{"formula": "SnPb3SeTe2S", "sg": "No. 25", "case": "ordering with Pmm2 symmetry, 46% of pairs unlike", "xc": "hybrid DFT (HSE06)", "volume [Å³ per atom]": 30.8}
{"formula": "CaSr2BaSb2O", "sg": "No. 107", "xc": "DFT (r2SCAN)", "formation energy [eV per atom]": -1.81}
{"formula": "Ba5As2OTe", "sg": "No. 123", "case": "with the lattice vectors of Ba5Sb2OTe", "xc": "MN12-SX", "calculated band gap [eV]": 0.99}
{"formula": "W2NbS4Se2", "sg": "No. 164", "xc": "r²SCAN+rVV10", "formation energy [eV per atom]": -0.74}
{"formula": "Ni3W", "sg": "No. 194", "xc": "DFT (r2SCAN)", "density of states within about 0.2 eV of the Fermi level [states/eV per atom]": 0.911}
{"formula": "Xe", "sg": "No. 194", "xc": "LDA (VWN)", "hole mass (harmonic mean over directions) [m_e]": 2.094}
{"formula": "Ag2CaBaAs2", "sg": "No. 164", "case": "uniaxial [11-20] strain of +1.5%", "xc": "hybrid DFT (HSE06)", "calculated band gap [eV]": 0.46}
{"formula": "LuLaP2", "sg": "No. 74", "xc": "WC", "remark": "doubtful: it includes the strain energy of another functional's geometry", "energy relative to the R-3m order [meV/atom]": 38.27}
{"formula": "ZrHf3S8", "sg": "No. 10", "xc": "vdW-DF-cx", "calculated band gap [eV]": 0.92}
{"formula": "C4H10N2O4", "sg": "No. 56", "case": "+2% biaxial strain parallel to (010)", "xc": "r²SCAN+D3(BJ)", "longest distance from O to its first shell of neighbours [Å]": 1.266, "strain normal to the (010) plane [%]": -1.536}
{"formula": "CoTi3Hf3SeS", "sg": "No. 174", "case": "-0.8% biaxial strain parallel to (0001)", "xc": "hybrid DFT (HSE06)", "calculated band gap [eV]": 0.00}
{"formula": "VZrHf2N4", "sg": "No. 47", "xc": "hybrid DFT (HSE06)", "bulk modulus [GPa]": 262}
{"formula": "TaRbI6", "sg": "No. 166", "xc": "DFT-PBEsol", "remark": "doubtful: it relaxed to a cell whose proportions differ from the given one's by over 8%", "elastic constant C44 [GPa]": 6.40}
{"formula": "GaAu2Zn", "sg": "No. 194", "case": "pressurized to 10 GPa", "xc": "hybrid DFT (HSE06)", "calculated band gap [eV]": 0.00}
{"formula": "AuRhBa4", "sg": "No. 12", "xc": "DFT (r2SCAN)", "density of states within about 0.2 eV of the Fermi level [states/eV per atom]": 0.548, "shear modulus (Hill average) [GPa]": 5.15, "Young's modulus (Hill average) [GPa]": 13.62, "Poisson's ratio (Hill average)": 0.322, "longitudinal speed of sound in a polycrystal [km/s]": 1.972, "transverse speed of sound in a polycrystal [km/s]": 1.011}
{"formula": "CdReSr2O6", "sg": "No. 225", "xc": "DFT-PBEsol", "shear modulus (Hill average) [GPa]": 28.05, "Young's modulus (Hill average) [GPa]": 78.86, "elastic constant C11 [GPa]": 224.2, "elastic constant C12 [GPa]": 96.49, "elastic constant C44 [GPa]": 14.97, "largest spin moment on one atom [μB]": 0.409}